Simulation summary

1. Hf<sub>5</sub>MoN<sub>6</sub> (P-6m2, #187), neutral Hf vacancy (V<sub>Hf</sub>) (site 3 of 3), 48 atoms/cell: r2SCAN average outward displacement of the defect's nearest neighbors 0.088 Å, maximum atomic displacement in the host lattice 0.121 Å